Formula & Symmetry & Theory & Modulus of rigidity (G) [GPa] & Young modulus [GPa] & Poisson ratio (ν) & Calculated density [g/cm^3] & Bulk modulus −V(∂P/∂V) [GPa] & Universal anisotropy \\
\hline
monoclinic Mg(VO)$_{2}$(PO$_{4}$)$_{2}$ & C2/m & r2SCAN+U & 41.4 & 105 & 0.26 & 3.16 & 55.8 & 3.2 \\